formula	symmetry	system	functional	result
GdSH	P-6m2	-	PBEsol+SOC	effective mass of electrons 0.73 mₑ
AgLi₂AsI₆	R-3	at 2 GPa	HSE06	calculated Eg 2.51 eV
Zn₂Ba₄PNAs₂	Pm	-	r2SCAN	cell volume per atom 28.9 Å³/atom
Ga₂NiIr₂Zr₃Mg	Amm2	-	SevenNet-0 (machine-learned potential)	formation enthalpy -0.68 eV/atom